Calculated properties

When YAu4Ga (Cmmm) (on the lattice of YCu4Ga) is calculated with PET-OMat-S (machine-learned potential), the bulk modulus K is 379 GPa.
When Cr4NiGaS8 (F-43m) is calculated with MACE-MPA-0 (machine-learned potential), the formation enthalpy is -0.68 eV per atom.
When rhombohedral CoLa2MnO6 is calculated with WC, the V/N is 11.4 Å^3/atom.
We ran RPA@r2SCAN on TiGeO4 (C2/m) (C2/m order with 25% unlike pairs) and found that its formation enthalpy is -2.47 eV per atom.
When SeS (P1) (at 3 GPa) is calculated with r2SCAN+D4 (remark: doubtful), the hole conductivity effective mass (directional harmonic mean) is 0.425 mₑ.
We ran LDA on Ca2HfNb3Ir4 (C222) and found that its electronic DOS in a window of about ±0.2 eV centered on the Fermi energy is 0.400 states/eV per atom.
When high quartz (SiO2) (+1.2% uniaxial strain along [0001]) is calculated with HSE06, the calculated band gap is 7.46 eV. Measurements on unstrained SiO2 (phase not stated) find a band gap of 9.0 eV (300 K).
When ZrMo2S8 (C2/m) is calculated with LDA, the electronic DOS in a window of about ±0.4 eV centered on the Fermi energy is 0.257 states/eV per atom.
We ran SevenNet-0 (machine-learned potential) on Co4Si5 (I4/mmm) (remark: without LO-TO splitting) and found that its ω_max(Γ) is 462 cm^-1.
When Ir3Ni2Cu (P3m1) is calculated with SCAN (remark: doubtful: it includes the strain energy of another functional's geometry), the formation enthalpy is 0.10 eV per atom.
When β-tetrathiafulvalene (C6H4S4) (at 1.5 GPa) is calculated with DSH, the calculated band gap is 3.38 eV.
When TlSe-type In0.5Ga0.5Se is calculated with PBEsol, the V/N is 24.5 Å^3/atom.